clean InAs(110) slab, surface In atom (bonded to 3 As, and to Cl of the adsorbate; 0.3 Å below the adsorbate-free surface's top heavy atom) beside the adsorbed product of the step MoO2Cl2 → MoO2Cl* + Cl*, coverage 0.64 per nm² by r2SCAN+rVV10 (remark: the product may have lower forms) → shortest bond length In-As 2.60 Å, longest bond length In-As 2.82 Å, bond length In-Cl (to the adsorbate) 2.38 Å